Computed values

When Co$_{2}$SiGe$_{3}$ (Pn$\bar{3}$m) is calculated with LAK (remark: doubtful: it includes the strain energy of another functional's geometry), the mixing energy relative to CoSi$_{2}$ and CoGe$_{2}$ in the Fm$\bar{3}$m structure is 40.69 meV atom⁻¹.